RhAsP (P2$_1$/c, no. 14) | SCAN+rVV10 | calculated lowest direct bandgap: 0.691 eV
Be2CuGaS4 (I-42m), Si substituting for Ga, 1 in 4 | GAM | ΔE$_{sub}$: 2.47 eV
Cs3RbSc4S8 (R3m) | GGA-PBEsol | Hill-averaged shear modulus G$_H$: 28.86 GPa | polycrystalline Young's modulus (Hill): 72.69 GPa | elastic stiffness c11: 87.62 GPa | elastic stiffness c12: 30.89 GPa | elastic stiffness c13: 26.26 GPa | elastic stiffness c33: 112.8 GPa
LaCoSb$_2$(100) slab (P4/nmm, no. 129), thickness t = 4.3 Å | GGA-PBEsol | maximum local spin moment: 0.000 Bohr magnetons
Mg$_4$Ga$_2$BiSbN$_8$ (Pm, no. 6) | r²SCAN | density: 5.325 g/cm³ | average nearest-neighbor distance ⟨d$_{NN}$⟩: 1.991 Å | cell parameter a: 5.404 Å | unit-cell edge length b: 6.662 Å | length of lattice vector c: 5.885 Å | conventional-cell β: 90.05 degrees
CuC$_3$NH$_4$I, sheet | GGA-PBEsol | ionization potential (IP): 4.41 eV
Y$_2$ZnIn(110) slab (P4/mmm, no. 123), thickness t = 12.7 Å | EV93 | E$_{vac}$ − E$_F$: 3.26 eV
HfNb$_3$C$_2$N$_2$(010) slab (Cm, no. 8), thickness t = 4.6 Å | r2SCAN+SOC | DOS near E$_F$ (about ±0.2 eV): 0.656 states/eV per atom
Ir$_2$Ni(001) slab (Pnma, no. 62), thickness t = 3.9 Å | r²SCAN | net magnetization: 0.57 μB/atom
Ba2LaRuO6 (R-3), substitutional yttrium impurity at the lanthanum site, substituted fraction x = 1/4 | GGA-PBEsol (remark: not the ground state) | net μ$_{spin}$ per cell: 11.97 Bohr magnetons | maximum local spin moment: 1.664 Bohr magnetons
Ni2AgCuIn8 (P422), (110) surface, 9.3 Å film | r2SCAN+rVV10 (remark: doubtful) | DOS near E$_F$ (about ±0.2 eV): 0.508 states/eV per atom
Al6PAs4Sb (Pm) | r²SCAN | calculated widest DOS gap near the Fermi level E$_F$: 1.193 eV | calculated E$_{gap}$ (HOMO-LUMO): 1.193 eV
Ba3Ag5, (110) film, about 9 Å thick, with La for the outermost Ba | AM05 | E$_{vac}$ − E$_F$: 2.25 eV
Pt$_2$Cu$_5$(001) slab (C2/c, no. 15), thickness t = 10.2 Å | HSE (remark: doubtful: it includes the strain energy of another functional's geometry) | E$_{surf}$: 1.81 J/m2
Ta$_3$WTi$_2$C$_6$ (P$\bar{1}$, no. 2), V$_{\mathrm{Ti}}$ (q = 0), supercell size: 24 atoms | r²SCAN | DOS near E$_F$ (about ±0.4 eV): 0.266 states/eV per atom
Ti$_2$GaSi$_3$(010) slab (Amm2, no. 38), thickness t = 7.1 Å | rMS-RPBEl (remark: doubtful: it includes the strain energy of another functional's geometry) | E$_{surf}$: 2.06 J/m2
BaNbNiAs$_2$ (I$\bar{4}$m2, no. 119), Bi$_{\mathrm{As}}$, sublattice concentration 1/10 | HSE | ΔE$_{sub}$: 1.66 eV
LaRhPdGa$_2$ (I$\bar{4}$m2, no. 119), Li$_{\mathrm{Pd}}$, sublattice concentration 1/5 | r²SCAN | ΔE$_{sub}$: 1.18 eV
BaCu$_2$Ga$_5$(010) slab (Immm, no. 71), thickness t = 10.6 Å | PET-OMat-S (machine-learned potential) | E$_{surf}$: 0.76 J/m2
BeAl$_2$Te$_4$ (I$\bar{4}$, no. 82), V$_{\mathrm{Be}}$ (q = 0), supercell size: 35 atoms | r²SCAN | average outward movement of the atoms coordinating the defect site: 0.002 Å | largest host-atom relaxation distance: 0.082 Å
H$_3$CdSI$_3$ (P1, no. 1), sheet, 2-layer slab | HISS (remark: doubtful) | EA: 2.69 eV
ZrTiTa2N4 (Pmm2), neutral Ta-on-Ti antisite, 32-atom cell, from the pure elements | r2SCAN+SOC (remark: doubtful: it includes the strain energy of another functional's geometry) | ΔE$_f$: 1.24 eV
CoPtAl6 (Cm) | PET-OMat-S (machine-learned potential) | mean atomic volume: 15.3 Å3/atom
Ba$_3$Ru$_2$O$_8$ (R$\bar{3}$m, no. 166) | CHGNet 0.3.0 (machine-learned potential) | bulk modulus B: 50 GPa